DFT results

Crystal  System  Method  Remark  Ir-C bond length in the transition state (breaking bond) [Å]  Imaginary frequency of the transition state (magnitude, rigid slab) [cm-1]  q_Bader(ads) at the TS [e]  ΔZPE‡ (forward) [eV]
elementary step IrCl(CO)3* → IrCl(CO)2* + CO* on IrAl(110) (Al/Ir termination) precovered with 7.8 H per nm²  1.02 nm² cell  rev-vdW-DF2  the layer rearranges into a higher form than its reference, and a lower one may exist; further bonds break past the saddle  2.80  46  -1.58  0.00